Calculated properties

double perovskite barium lutetium tantalate | r2SCAN meta-GGA | average ħω_LO 64 meV
inverse perovskite Ba<sub>3</sub>SiO | r²SCAN+rVV10 and r²SCAN | average ħω_LO 28 meV
niobium trisulfide-I (P-1, triclinic) | r²SCAN+rVV10 and r²SCAN | average ħω_LO 37 meV
CdZn3Te4 (P-43m) | r²SCAN+rVV10 and r²SCAN | average ħω_LO 24 meV